According to HSE06+rVV10 on r2SCAN+rVV10 geometries, one indium atom on free-standing monolayer 1H-MoSe2 with one molybdenum vacancy (remark: the same calculation in r2SCAN+rVV10 missed its lab check) has an E_ads at the most favorable site, referenced to the isolated atom, positive for binding of 5.26 eV and an energy at the global minimum site vs. adatom on the pristine sheet of -3.94 eV.
At the RPBE on r2SCAN+rVV10 geometries level, Li adatom on a free-standing 1H-WS2 monolayer with a nearest-neighbour S divacancy in the top layer (remark: the same calculation in r2SCAN+rVV10 missed its lab check) shows an E_ads at the most favorable site, referenced to the isolated atom, positive for binding of 2.08 eV, an E_TS − E_free atom for penetration through the sheet of 3.16 eV, an energy at the global minimum site vs. adatom on the pristine sheet of -1.14 eV and a ΔE_TS for passing through the sheet (ref. adatom on pristine sheet) of 4.11 eV.
At the r²SCAN level, a pair of substitutional titanium (replacing copper) and interstitial carbon atoms in copper (space group Fm-3m, cubic) (separated by 1.93 Å, 4 host atoms adjacent to both, 5 Cu around C, 108-site supercell) (remark: not checked against measurements) shows an E_b (positive if bound) of 0.839 eV.
At the HSE06+rVV10 on r2SCAN+rVV10 geometries level, Mo adatom on free-standing N-doped monovacancy graphene, with the 3 atoms around the C vacancy replaced by N (remark: the same calculation in r2SCAN+rVV10 missed its lab check) shows an E_ads at the most favorable site, referenced to the isolated atom, positive for binding of 3.95 eV, an E_TS − E_free atom for penetration through the sheet of -1.14 eV, an energy at the global minimum site vs. adatom on the pristine sheet of -3.68 eV and a ΔE_TS for passing through the sheet (ref. adatom on pristine sheet) of -0.87 eV.
At the r2SCAN+rVV10 level, Re adatom on a free-standing 1H-MoS2 monolayer with a nearest-neighbour S divacancy in the top layer (remark: this method missed its lab check; a second code binds it more weakly; a lower state that displaces an atom of the sheet isn't counted) shows an E_ads at the most favorable site, referenced to the isolated atom, positive for binding of 5.03 eV.
At the rev-vdW-DF2 level, one Sb atom on free-standing monolayer 1H-NbS2 with two S vacancies, one in each face and as close as they can be (remark: the same calculation in r2SCAN+rVV10 missed its lab check) shows an E_ads at the most favorable site, referenced to the isolated atom, positive for binding of 3.35 eV, an E_TS − E_free atom for penetration through the sheet of -2.10 eV, a relative energy of the deepest site (zero: Sb atom in its bulk) of -0.42 eV, a transition-state energy for passing through the sheet, relative to bulk Sb of 0.83 eV, an energy at the global minimum site vs. adatom on the pristine sheet of -0.40 eV and a ΔE_TS for passing through the sheet (ref. adatom on pristine sheet) of 0.85 eV.
At the RPBE on r2SCAN+rVV10 geometries level, single Sn atom on suspended graphene with a hexavacancy (one C6 ring missing) whose 6 rim atoms are each saturated with one H (remark: the same calculation in r2SCAN+rVV10 missed its lab check) shows an E_ads at the most favorable site, referenced to the isolated atom, positive for binding of 0.74 eV, an E_TS − E_free atom for penetration through the sheet of 1.01 eV, an energy at the global minimum site vs. adatom on the pristine sheet of -0.77 eV and a ΔE_TS for passing through the sheet (ref. adatom on pristine sheet) of 0.98 eV.
According to r²SCAN, the C-H interstitial pair in copper dialuminide (space group I4/mcm, tetragonal) (θ phase, 96-site supercell, C–H distance 4.55 Å, no common host neighbours, C coordinated by 4 Al and H by 2 Al) (remark: not checked against measurements) has an E_b (positive if bound) of 0.024 eV.
According to r2SCAN+rVV10, single Cr adatom on a free-standing h-BN monolayer containing a single N vacancy (remark: this method missed its lab check) has an E_ads at the most favorable site, referenced to the isolated atom, positive for binding of 1.98 eV, an E_TS − E_free atom for penetration through the sheet of 0.60 eV, a relative energy of the deepest site (zero: Cr atom in its bulk) of 1.77 eV, a transition-state energy for passing through the sheet, relative to bulk Cr of 4.35 eV, an energy at the global minimum site vs. adatom on the pristine sheet of -1.72 eV and a ΔE_TS for passing through the sheet (ref. adatom on pristine sheet) of 0.86 eV.
According to RPBE on r2SCAN+rVV10 geometries, Cr adatom on a free-standing 1H-MoS2 monolayer with a nearest-neighbour S divacancy in the top layer (remark: the same calculation in r2SCAN+rVV10 missed its lab check) has an E_ads at the most favorable site, referenced to the isolated atom, positive for binding of 2.41 eV, an E_TS − E_free atom for penetration through the sheet of 0.47 eV, an energy at the global minimum site vs. adatom on the pristine sheet of -1.58 eV and a ΔE_TS for passing through the sheet (ref. adatom on pristine sheet) of 1.31 eV.
At the rev-vdW-DF2 on r2SCAN+rVV10 geometries level, single Ni adatom on a free-standing pristine 1H-WSe2 monolayer (remark: the same calculation in r2SCAN+rVV10 missed its lab check) shows an E_ads at the most favorable site, referenced to the isolated atom, positive for binding of 2.78 eV and an E_TS − E_free atom for penetration through the sheet of -1.29 eV.
According to rev-vdW-DF2 on r2SCAN+rVV10 geometries, an Ti adatom on monolayer 1H-MoS2 (free-standing, one S vacancy in the upper face) under 6% biaxial tension (remark: the same calculation in r2SCAN+rVV10 missed its lab check) has an E_ads at the most favorable site, referenced to the isolated atom, positive for binding of 6.15 eV, an E_TS − E_free atom for penetration through the sheet of -4.94 eV, an energy at the global minimum site vs. adatom on the pristine sheet of -2.84 eV and a ΔE_TS for passing through the sheet (ref. adatom on pristine sheet) of -1.63 eV.